Simulation summary

| formula | space group | case | theory | cell spin magnetic moment [Bohr magnetons] | largest local spin magnetic moment μ<sub>spin</sub> [Bohr magnetons] |
|---|---|---|---|---|---|
| triclinic BiO<sub>6</sub>VZn<sub>2</sub> | P-1, no. 2 | Ge<sub>Bi</sub> defect, 1 out of 4 | PBEsol | 1 | 0.161 |
| monoclinic I | P2/c, no. 13 | V<sub>I</sub><sup>0</sup> defect (site 2 of 2), 32 atoms/cell | PBEsol+D3 | 0.997 | 0.115 |